First-principles data

With LDA, we obtain for YAg4 (space group I4/m) a heat of formation of -0.26 eV/atom.
Calculations on TlCu6S4 (space group I4/mmm) with r²SCAN yield a heat of formation of -0.26 eV/atom.
With r²SCAN+rVV10, we obtain for CsBr₂Cl (cesium dibromochloride) (space group Pmc2₁) a heat of formation of -1.19 eV/atom.
Calculations on Na₂TiO₃ (space group R3̄) with r²SCAN yield a heat of formation of -2.60 eV/atom. In the lab, Na2TiO3 (phase not stated) shows a formation enthalpy of -1591.2 kJ/mol (298 K).
With r²SCAN+rVV10, we obtain for SiTeSe (space group Cc) a heat of formation of -0.27 eV/atom.
With r²SCAN, we obtain for YPt₂Si₂ (space group P4/nmm) a heat of formation of -1.17 eV/atom.
Calculations on ZnAu₂Cl₄ (space group P4₂/nnm) with r²SCAN+rVV10 yield a heat of formation of -0.70 eV/atom.
Calculations on alpha-platinum dioxide (space group P3̄m1) with r²SCAN+D4 yield a heat of formation of -0.59 eV/atom. As measured, PtO2 (phase not stated) has a formation enthalpy of -134 kJ/mol (298 K).
With r²SCAN, we obtain for Zr₈MoTc (space group P4/m) a heat of formation of -0.10 eV/atom.
With r²SCAN, we obtain for NaTaWB₆ (space group Pbam) a heat of formation of -0.32 eV/atom.
With PBEsol, we obtain for CaIn₂Sn (space group P4/mmm) a heat of formation of -0.40 eV/atom.
Calculations on LuI₂Br (space group C2) with r²SCAN+rVV10 yield a heat of formation of -1.71 eV/atom.
With rev-vdW-DF2, we obtain for Ca(OCN)₂ (space group Immm) a heat of formation of -1.18 eV/atom.
With HSE06, we obtain for In₂O (indium suboxide) (space group P3̄m1) a heat of formation of -0.57 eV/atom.
Calculations on PbClF (lead chlorofluoride) (space group P6̄m2) with r²SCAN yield a heat of formation of -1.94 eV/atom. In the lab, PbClF (P4/nmm) shows a formation enthalpy of -534.7 kJ/mol (298 K).
Calculations on ZrSiO4 (space group I41/amd) with r²SCAN yield a heat of formation of -3.42 eV/atom. In the lab, it shows a formation enthalpy of -2033.4 kJ/mol (zircon, 298 K).
With r²SCAN, we obtain for zeta-Nb₄C₃ a heat of formation of -0.65 eV/atom.
Calculations on MgCu₄In (space group F4̄3m) with r²SCAN yield a heat of formation of -0.12 eV/atom.
Calculations on Bi₂O₃ (bismuth oxide) (space group Iba2) with r²SCAN+rVV10 yield a heat of formation of -1.33 eV/atom. Experimentally, Bi2O3 (α, P21/c) has a formation enthalpy of -571 kJ/mol, or -1.184 eV/atom (298 K).
Calculations on ScTaO₄ (scandium tantalate) (space group I4₁md) with r²SCAN yield a heat of formation of -3.45 eV/atom.
With r²SCAN, we obtain for Y₂OS₂ (space group P2₁/c) a heat of formation of -2.95 eV/atom.
With r²SCAN, we obtain for Li₂ZnW₂N₄ (space group P3m1) a heat of formation of -0.62 eV/atom.
Calculations on Tl₂Ba₂O₃ (space group R3̄m) with r²SCAN yield a heat of formation of -1.87 eV/atom.
With r²SCAN, we obtain for Zr₃Ru₂Rh₄B₆ (space group P1) a heat of formation of -0.70 eV/atom.
With r²SCAN+rVV10, we obtain for AgInGeSe₄ (space group I4̄) a heat of formation of -0.41 eV/atom.
With PBEsol, we obtain for InVO4 (space group I41/amd) a heat of formation of -2.03 eV/atom.
Calculations on IrB (iridium monoboride) (space group Cmcm) with r²SCAN yield a heat of formation of -0.26 eV/atom.
With HSE06+D3, we obtain for AsSI (arsenic sulfoiodide) (space group P2₁/c) a heat of formation of -0.18 eV/atom.
Calculations on TaO₂I (space group Cmcm) with vdW-DF-cx yield a heat of formation of -2.20 eV/atom.
With HSE06, we obtain for beta-tin monosulfide (space group Cmcm) a heat of formation of -0.41 eV/atom. In the lab, SnS (Pnma) shows a formation enthalpy of -101.8 kJ/mol (298 K).
With HSE06, we obtain for AgCuSe (copper silver selenide) (space group Cmcm) a heat of formation of -0.21 eV/atom.
Calculations on AuSeBr (space group P2₁/c) with rev-vdW-DF2 yield a heat of formation of -0.11 eV/atom.